{"compound": "an antiparallel bilayer of MgBr2 on GaSe with its upper layer shifted 7/12 of the cell's long diagonal from AbbA AcB stacking", "system": "sites lettered from the bottom, anions in capitals, strained to a common lattice, AbbA BaC is at 1/3", "method": "r²SCAN+rVV10", "remark": "not checked against measurements", "energy difference from the AbbA BaC stacking order [meV per unit cell]": 6.93, "interlayer distance between facing atomic planes [Å]": 3.385, "electrostatic potential offset between vacuum plateaus (top minus bottom) [mV]": 102.7}
{"compound": "bilayer of PtSSe (Se-Pt-S from the bottom) on GaS with its upper layer shifted 5/6 of the cell's long diagonal from AbbA AcB stacking", "system": "stacking letters from the bottom up, uppercase anions and lowercase cations, common strained lattice, AbbA BaC at a shift of 1/3", "method": "r²SCAN+rVV10", "remark": "not checked against measurements", "energy difference from the AbbA BaC stacking order [meV per unit cell]": 43.57, "interlayer distance between facing atomic planes [Å]": 3.586, "electrostatic potential offset between vacuum plateaus (top minus bottom) [mV]": -802.4}